Crystal	Symmetry	Method	Transverse speed of sound in a polycrystal [km/s]	Elastic Debye temperature [K]
Fe5Pt2PdNi2	P4/mmm, no. 123	GGA-PBEsol	2.970	426.4
La2Y2Zn3Ga	R3m, no. 160	PET-OMat-S (machine-learned potential)	2.102	238.5
Sc4Zr3TiCo8	Pm-3m, no. 221	SevenNet-0 (machine-learned potential)	1.932	261.7
Ti3Au3Zn3Al2Ga	P-1	r2SCAN meta-GGA	2.602	346.1
ordered Cs0.6Rb0.4I	C2/m, no. 12	GGA-PBEsol	1.115	98.92
YMoN3	Pmc2_1, no. 26	GGA-PBEsol	3.500	499.0
FeMnCo2Ni8	P-31m, no. 162	r2SCAN meta-GGA	2.961	445.9
HfZrNiGeSi	Cm, no. 8	SevenNet-l3i5 (machine-learned potential)	2.753	361.4
BeHg3TeS3	Amm2	PET-OMat-S (machine-learned potential)	1.704	192.7
Ca8Pd3Au3Zn2	Fmm2, no. 42	MACE-MPA-0 (machine-learned potential)	1.893	214.3
RbAu2AsS4	I222, no. 23	GAM	1.119	121.0
Co3PdNi2	P-6m2, no. 187	GGA-PBEsol	3.137	466.0
Pd4CoNi3Ge4	I-42m, no. 121	SevenNet-l3i5 (machine-learned potential)	1.845	259.0
chromium gallium carbide	R-3m, no. 166	GGA-PBEsol	3.285	493.1
CoIrPt4Al8	C2/m, no. 12	MACE-MPA-0 (machine-learned potential)	2.769	372.1
Ti5V3N2	I4/mmm, no. 139	HSE06 hybrid DFT	4.782	668.1
ordered Hf0.75Ti0.25S2	R-3m, no. 166	r2SCAN meta-GGA	2.550	299.1
Cu4Pt4Au	Imm2, no. 44	EAM (force field)	1.714	242.3
Sr8TeSe3H8	C2/m, no. 12	PET-OMat-S (machine-learned potential)	2.072	249.1
VCo3Ni4	I4/mmm, no. 139	GGA-PBEsol	3.623	548.6
TaV5Si2	P-4m2, no. 115	r2SCAN meta-GGA	2.931	412.6
ordered Hf1.5Ti0.5Ru	Amm2, no. 38	MACE-MPA-0 (machine-learned potential)	2.152	275.4
ZnInGaSnN4	Pm, no. 6	GGA-PBEsol	3.183	445.6
Sr3CaRh2Ag2N2	Fmmm, no. 69	HSE06 hybrid DFT	2.501	297.5